First-principles data

Task: estimate the DFT-PBE result for Co₄Cu [No. 71].
Answer: net magnetic moment μ 1.26 μB/atom

Task: estimate the DFT-PBEsol result for a (101̄1) surface slab of Ni₃S₂ (approx. thickness 8 Å, Cr instead of the outermost Ni).
Answer: net magnetic moment μ 0.61 μB/atom

Task: estimate the DFT (LDA) result for the (001) surface of CoCu₂ [No. 139] (5.5 Å slab).
Answer: net magnetic moment μ 0.47 μB/atom

Task: estimate the DFT-r2SCAN result for CaMgNi₄O₈ [No. 82].
Answer: net magnetic moment μ 0.29 μB/atom

Task: estimate the DFT-PBE result for the (100) surface of FeNiTlS2 [I-4m2] (3.7 Å film) (remark: not the ground state).
Answer: net magnetic moment μ 0.45 μB/atom

Q: What does DFT-PBEsol give for SrBaRhO4 [I4mm] (remark: doubtful)?
A: The net magnetic moment μ is 0.07 μB/atom.

Q: What does DFT-PBEsol give for a (101) surface slab of NiFe (approx. thickness 10 Å, Pt instead of the outermost Fe)?
A: The net magnetic moment μ is 1.15 μB/atom.

Task: estimate the DFT-PBE result for the (100) surface of CeFeSi [No. 129] (6.1 Å slab).
Answer: net magnetic moment μ 0.01 μB/atom

Q: What does DFT-PBEsol give for the (110) surface of CoNi3B2 [Fmm2] (7.3 Å film)?
A: The net magnetic moment μ is 0.17 μB/atom.

Task: estimate the DFT-PBEsol result for CeCu₂Ge₂ [No. 139].
Answer: net magnetic moment μ 0.08 μB/atom

Q: What does DFT-PBEsol give for the (100) surface of D022 VPd₃ (7.6 Å slab)?
A: The net magnetic moment μ is 0.23 μB/atom.

Task: estimate the r2SCAN+rVV10 result for CoNiF₄ [No. 65].
Answer: net magnetic moment μ 0.83 μB/atom

Q: What does DFT-PBE give for BaCaRuO₄ [No. 107]?
A: The net magnetic moment μ is 0.12 μB/atom.

Q: What does DFT-PBE give for Fe₈SnGeSi₆ [No. 146]?
A: The net magnetic moment μ is 0.50 μB/atom.

Q: What does HSEsol give for Cu2MnSiS4 [Pmn21]?
A: The net magnetic moment μ is 0.62 μB/atom.

Q: What does LDA (VWN) give for Fe₃Ni₂Au₃ [No. 10]?
A: The net magnetic moment μ is 1.12 μB/atom.